According to PBEsol+DMFT, W(Fe) (site 2 of 4) in Fe13Ge3 (iron germanide) (Pm-3m) (on 1 of 26 sublattice sites) has a long-time d-shell moment in the paramagnet (maximum over sites) of 2.472 μ_B and a largest instantaneous d-shell magnetic moment of 2.686 μ_B.